Compound & Symmetry & Case & Method & Wavenumber of the lowest-lying optical phonon at the Brillouin zone centre (negative if imaginary) [cm-1] \\
\hline
zincite (ZnO) & - & - & PBE+D3(BJ) & 78.88 \\
SnCdLi2 & Fm-3m & - & r2SCAN meta-GGA & 75.21 \\
Al2BiYO6 & I-42m & - & SevenNet-l3i5 (machine-learned potential) & -150.9 \\
AgAlH4 & I41/a & on the lattice of NaAlH4 & PBEsol+D3(BJ) & -76.28 \\